Computed values

[DD-RSH-CAM] zinc blende indium phosphide [F-43m], substitutional Pt impurity at the In site: zero-phonon line for hole capture in charge state -1 = 0.84 eV, structural relaxation energy after a defect of charge -1 captures a hole = 0.18 eV, avg. phonon energy (h⁺ capture at q = -1) = 22 meV, lower limit on the Huang–Rhys factor for hole capture by a center of charge -1 = 8.3, classical energy barrier for hole capture by multiphonon emission at charge -1 = 0.59 eV, vertical emission energy for radiative hole capture by the -1 state = 0.66 eV
[r2SCAN ΔSCF on r2SCAN+rVV10 geometries] H_fcc/Ru(0001) at θ_H = 1, C atom (in C6H19N2Si, which has no bond to the surface; bonded to 3 H and Si; C-Si 1.84 Å) of reacted SiMe2(NMe2)2 (turned into C6H19N2Si (with H from the slab, with no bond to the surface)), at a coverage of 0.99/nm² (remark: its lab check passed, but had no case like this; other products may be lower; the hole is probably overscreened in this small cell; a charge-transfer final state, so the main line may lie higher): Fermi-referenced C 1s XPS binding energy calibrated to a single measured peak = 285.66 eV
[r2SCAN+rVV10//rev-vdW-DF2] Ta(HN(CH3)2)(N(CH3)2)(NH2) adsorbed on N-terminated ε-TaN(10-11) (remark: the same calculation in rev-vdW-DF2 missed its lab check): formation energy ΔEf with respect to solid tantalum and gaseous CH4, NH3 and H2 = 0.04 eV
[RPBE ΔSCF on r2SCAN+rVV10 geometries] pristine C54 TiSi2(001), C atom (bonded to 3 H and C; one of 2 alike) of intact adsorbed iPrOH, at a coverage of 0.64/nm² (remark: not checked against measurements; the thin slab distorts; the surface is metastable, as it has a lower form; the hole is probably overscreened in this small cell): core-level C 1s binding-energy shift (relative to C bonded to 3 H and C in gaseous iPrOH, after adding the adsorbate-free surface's work function) = -0.92 eV
[DFT (LDA)] cation-deficient wurtzite Al0.75Sc0.25N with 2.08% of cation sites vacant to compensate O on 6.25% of anion sites, (0001) growth plane, +3% biaxial strain, disorder represented by a single quasi-random Al35Sc12N45O3 supercell (remark: the same calculation in r2SCAN+rVV10 missed its lab check): square of the thickness-mode electromechanical coupling factor kt = 37.0 %
[ωB97M-V//r2SCAN+rVV10] HCl adsorbed on diamond(111), with one H on each top C atom, coverage 1.14 per nm², intact (remark: not checked against measurements): E_slab+ads − E_slab − E_ads,free = -0.14 eV
[ωB97X-D3(BJ)] gaseous Zn(nPr)⁻, singlet, anion of: propylzinc: Hirshfeld charge on Zn = -0.44 e, Hirshfeld charge on the propyl ligand = -0.56 e
[DFT (r2SCAN)] amorphous phase of In-Ga-Zn-O with 1:2:1 cation stoichiometry, O atom (bonded to 1 In, 2 Ga and 1 Zn; 2.72 Å from the defect) at interstitial H (charge -1; as a hydroxyl; nearest metals In at 2.5 Å, In at 2.6 Å, In at 2.6 Å, Ga at 2.9 Å and In at 3.0 Å) (remark: such values missed their lab check; a learned potential made the glass; it may ionize in a larger cell; metals trap two of the electrons, and in HSE06 such forms are almost never as stable as charge +1; includes a lasting rearrangement of the glass): ¹⁷O quadrupole coupling C_Q (eQV_zz/h) = 3.22 MHz, quadrupolar asymmetry = 0.68